First-principles data

Formula	Symmetry	Functional	Calculated VBM–CBM gap [eV]
hexagonal In2NP	P-6m2	PBE+rVV10L	0.00
rhombohedral ZnHgSe2	R-3m	DFT (PBEsol)	0.00